Calculated properties

Calculations on WRuCu (I4mm) (in the unit cell of NbRuCu) with hybrid DFT (HSE06) yield an average DOS within approximately ±0.2 eV of the Fermi level of 0.259 states/eV per atom, a DOS spin polarization near EF of 15.58 % and a highest spin moment of any atom of 0.544 μ_B.
Calculations on ZrHf2Al4 (I4/mmm) (on the lattice of ZrTa2Al4) with DFT (PBEsol) yield an average DOS within approximately ±0.2 eV of the Fermi level of 0.620 states/eV per atom.
Calculations on Os₄FeGa₅ (P4/mmm) ((110)-plane biaxial strain: +0.8%) with DFT (r2SCAN) yield an average DOS within approximately ±0.2 eV of the Fermi level of 0.691 states/eV per atom, a DOS spin polarization near EF of -18.73 % and a highest spin moment of any atom of 2.199 μ_B.
Calculations on α-nickel(II) sulfide with DFT (PBEsol) yield an average DOS within approximately ±0.2 eV of the Fermi level of 0.626 states/eV per atom.
With DFT (PBEsol), we obtain for W₂Si₃Ge (Amm2) (uniaxial strain ∥ [100]: -2.4%) an average DOS within approximately ±0.2 eV of the Fermi level of 0.126 states/eV per atom, an E(ε) − E(0) of 11.97 meV atom⁻¹ and a uniaxial tensile stress (negative in compression) of -11.63 GPa.
Calculations on vanadium (Im-3m) with rSCAN yield an average DOS within approximately ±0.2 eV of the Fermi level of 1.658 states/eV per atom and an average Fermi velocity of 4.155 10⁵ m/s.
Calculations on Ga₅N₄P (R3m) with hybrid DFT (HSE06) yield an average DOS within approximately ±0.2 eV of the Fermi level of 0.033 states/eV per atom.
Calculations on Au₅Al (P4/mmm) with DFT (PBEsol) yield an average DOS within approximately ±0.2 eV of the Fermi level of 0.281 states/eV per atom.
Calculations on zirconium digermanide (P6/mmm) with DFT (r2SCAN) yield an average DOS within approximately ±0.2 eV of the Fermi level of 0.516 states/eV per atom, an average Fermi velocity of 6.981 10⁵ m/s and an energy per atom referenced to the P6222 structure of 418.0 meV atom⁻¹.
Calculations on Si2Se3 (P-31m) with r2SCAN+rVV10 yield an average DOS within approximately ±0.2 eV of the Fermi level of 0.362 states/eV per atom.
With v2-sregTM, we obtain for YPd₅Se (P4/mmm) (uniaxial strain ∥ [001]: +1.5%) an average DOS within approximately ±0.2 eV of the Fermi level of 0.485 states/eV per atom.
Calculations on Ca₂Ir₃Si (R-3m) with vdW-DF-cx yield an average DOS within approximately ±0.2 eV of the Fermi level of 0.626 states/eV per atom.